Simulation summary

At the HSE06 + spin-orbit coupling level, conduction electrons in BaSb$_2$B$_2$O$_7$ in No. 155 shows an absolute Seebeck coefficient S(T = 600 K) at doping level N = 1e+18 cm⁻³ of -648 uV/K, an absolute Seebeck coefficient S(T = 600 K) at doping level N = 1e+19 cm⁻³ of -450 uV/K, an absolute Seebeck coefficient S(T = 600 K) at doping level N = 1e+20 cm⁻³ of -252 uV/K and an absolute Seebeck coefficient S(T = 600 K) at doping level N = 1e+21 cm⁻³ of -71 uV/K.
According to r2SCAN + spin-orbit coupling, p-type carriers in Mg$_3$SeS$_2$ in No. 9 has an absolute Seebeck coefficient S(T = 600 K) at doping level N = 1e+18 cm⁻³ of 745 uV/K, an absolute Seebeck coefficient S(T = 600 K) at doping level N = 1e+19 cm⁻³ of 547 uV/K, an absolute Seebeck coefficient S(T = 600 K) at doping level N = 1e+20 cm⁻³ of 350 uV/K and an absolute Seebeck coefficient S(T = 600 K) at doping level N = 1e+21 cm⁻³ of 163 uV/K.
At the HSE06 + spin-orbit coupling level, conduction electrons in BiZnBa$_2$P in No. 11 shows an absolute Seebeck coefficient S(T = 600 K) at doping level N = 1e+18 cm⁻³ of -619 uV/K, an absolute Seebeck coefficient S(T = 600 K) at doping level N = 1e+19 cm⁻³ of -462 uV/K, an absolute Seebeck coefficient S(T = 600 K) at doping level N = 1e+20 cm⁻³ of -268 uV/K and an absolute Seebeck coefficient S(T = 600 K) at doping level N = 1e+21 cm⁻³ of -94 uV/K.
According to HSE06 + spin-orbit coupling, p-type carriers in SnSr$_3$Te$_4$ in No. 123 has an absolute Seebeck coefficient S(T = 600 K) at doping level N = 1e+18 cm⁻³ of 483 uV/K, an absolute Seebeck coefficient S(T = 600 K) at doping level N = 1e+19 cm⁻³ of 286 uV/K, an absolute Seebeck coefficient S(T = 600 K) at doping level N = 1e+20 cm⁻³ of 110 uV/K and an absolute Seebeck coefficient S(T = 600 K) at doping level N = 1e+21 cm⁻³ of 71 uV/K.
According to r2SCAN + spin-orbit coupling, p-type carriers in 2H delafossite silver aluminum oxide has an absolute Seebeck coefficient S(T = 600 K) at doping level N = 1e+18 cm⁻³ of 869 uV/K, an absolute Seebeck coefficient S(T = 600 K) at doping level N = 1e+19 cm⁻³ of 670 uV/K, an absolute Seebeck coefficient S(T = 600 K) at doping level N = 1e+20 cm⁻³ of 472 uV/K and an absolute Seebeck coefficient S(T = 600 K) at doping level N = 1e+21 cm⁻³ of 271 uV/K.
At the r2SCAN + spin-orbit coupling level, conduction electrons in silver monoxide in No. 14 (remark: The undoped crystal's own electrons and holes change the coefficient by 10 μV/K or more up to 10¹⁹ per cm³ at 300 K, up to 10²⁰ at 600 K and up to 10²¹ at 900 K, and the second set's often at heavier doping and lower temperature too. Those values hang on the gap, and on giving electrons and holes the same relaxation time. r2SCAN usually makes a gap too narrow. HSE06 gives these bands a gap of 0.84 eV) shows an absolute Seebeck coefficient S(T = 600 K) at doping level N = 1e+18 cm⁻³ of -95 uV/K, an absolute Seebeck coefficient S(T = 600 K) at doping level N = 1e+19 cm⁻³ of -110 uV/K, an absolute Seebeck coefficient S(T = 600 K) at doping level N = 1e+20 cm⁻³ of -199 uV/K and an absolute Seebeck coefficient S(T = 600 K) at doping level N = 1e+21 cm⁻³ of -120 uV/K.
According to HSE06 + spin-orbit coupling, conduction electrons in gamma-tungstic oxide has an absolute Seebeck coefficient S(T = 600 K) at doping level N = 1e+18 cm⁻³ of -602 uV/K, an absolute Seebeck coefficient S(T = 600 K) at doping level N = 1e+19 cm⁻³ of -405 uV/K, an absolute Seebeck coefficient S(T = 600 K) at doping level N = 1e+20 cm⁻³ of -212 uV/K and an absolute Seebeck coefficient S(T = 600 K) at doping level N = 1e+21 cm⁻³ of -54 uV/K.
According to r2SCAN + spin-orbit coupling, conduction electrons in In$_2$BP$_3$O$_{12}$ in No. 176 has an absolute Seebeck coefficient S(T = 600 K) at doping level N = 1e+18 cm⁻³ of -510 uV/K, an absolute Seebeck coefficient S(T = 600 K) at doping level N = 1e+19 cm⁻³ of -314 uV/K and an absolute Seebeck coefficient S(T = 600 K) at doping level N = 1e+20 cm⁻³ of -137 uV/K.
At the r2SCAN + spin-orbit coupling level, conduction electrons in C$_{11}$H$_9$CuIN$_3$O in No. 2 (remark: The undoped crystal's own electrons and holes change the coefficient by 10 μV/K or more up to 10¹⁸ per cm³ at 900 K, and the second set's often at heavier doping and lower temperature too. Those values hang on the gap, and on giving electrons and holes the same relaxation time. r2SCAN usually makes a gap too narrow. HSE06 gives these bands a gap of 2.62 eV) shows an absolute Seebeck coefficient S(T = 600 K) at doping level N = 1e+18 cm⁻³ of -702 uV/K, an absolute Seebeck coefficient S(T = 600 K) at doping level N = 1e+19 cm⁻³ of -504 uV/K, an absolute Seebeck coefficient S(T = 600 K) at doping level N = 1e+20 cm⁻³ of -305 uV/K and an absolute Seebeck coefficient S(T = 600 K) at doping level N = 1e+21 cm⁻³ of -105 uV/K.
According to r2SCAN + spin-orbit coupling, electrons in Ba2LuBiO6 in R-3 has an absolute Seebeck coefficient S(T = 600 K) at doping level N = 1e+18 cm⁻³ of -473 uV/K, an absolute Seebeck coefficient S(T = 600 K) at doping level N = 1e+19 cm⁻³ of -281 uV/K, an absolute Seebeck coefficient S(T = 600 K) at doping level N = 1e+20 cm⁻³ of -140 uV/K and an absolute Seebeck coefficient S(T = 600 K) at doping level N = 1e+21 cm⁻³ of -70 uV/K.
According to r2SCAN + spin-orbit coupling, electrons in Hf2Ni2AlSb in I-42d (remark: The undoped crystal's own electrons and holes change the coefficient by 10 μV/K or more up to 10¹⁸ per cm³ at 600 K and up to 10¹⁹ at 900 K, and the second set's often at heavier doping and lower temperature too. Those values hang on the gap, and on giving electrons and holes the same relaxation time. HSE06 gives these bands a gap of 0.59 eV) has an absolute Seebeck coefficient S(T = 600 K) at doping level N = 1e+18 cm⁻³ of -483 uV/K, an absolute Seebeck coefficient S(T = 600 K) at doping level N = 1e+19 cm⁻³ of -441 uV/K, an absolute Seebeck coefficient S(T = 600 K) at doping level N = 1e+20 cm⁻³ of -252 uV/K and an absolute Seebeck coefficient S(T = 600 K) at doping level N = 1e+21 cm⁻³ of -91 uV/K.
According to HSE06 + spin-orbit coupling, conduction electrons in wurtz-stannite CdLi$_2$SiS$_4$ has an absolute Seebeck coefficient S(T = 600 K) at doping level N = 1e+18 cm⁻³ of -440 uV/K, an absolute Seebeck coefficient S(T = 600 K) at doping level N = 1e+19 cm⁻³ of -247 uV/K and an absolute Seebeck coefficient S(T = 600 K) at doping level N = 1e+20 cm⁻³ of -94 uV/K.